the Fm-3m copper (110)/P4_2/nmc zirconia (100) interface, coincidence cell 3 was studied in r²SCAN+rVV10 (remark: this method failed a lab check: work of separation), where its work of separation equals 1.89 J/m².
Within r²SCAN+rVV10, C2/c ZnSiO3(100) on P42/mnm TiO2(101) is found to have a work of separation of 1.34 J/m², a shortest distance across of 1.92 Å and an interface dipole of -1.34 eV.
Within r²SCAN+rVV10 with HSE06 band edges, an I-4 trinickel phosphide (110) contact on Pa-3 platinum diarsenide (100) (remark: this method failed a lab check: a barrier's change between two metals on one substrate) is found to have an electron barrier of 0.300 eV.
the P2_1/c Co2Al9 (001)/P-6m2 molybdenum phosphide (10-10) interface was studied in r²SCAN+rVV10, where its work of separation equals 2.84 J/m², its shortest distance across equals 2.06 Å and its contact potential equals -0.982 eV.
Within r²SCAN+rVV10, the P2_1/c molybdenum dioxide (10-1)/F-43m aluminum antimonide (110) interface (remark: this method failed a lab check: work of separation) is found to have a work of separation of 1.27 J/m².
Pm-3n Nb3Pt(110) on Fm-3m VN(100) was studied in r²SCAN+rVV10, where its work of separation equals 3.85 J/m², its shortest distance across equals 2.00 Å and its contact potential equals 0.299 eV.
Within r²SCAN+rVV10 with HSE06 band edges, the P-4m2 AlInAs2 (100) [zincblende (110)]/R-3m KSmS2 (10-14) heterointerface (remark: 4f levels left out) is found to have a valence offset (film less substrate) of 1.59 eV and a conduction offset (film less substrate) of -0.100 eV.
Within HSE06 with spin-orbit coupling where it matters, at 300 K, Ba2GeTe2Se2 (P2_1/m, No. 11) is found to have a density-of-states mass of the electrons in HSE06 of 1.48 mₑ.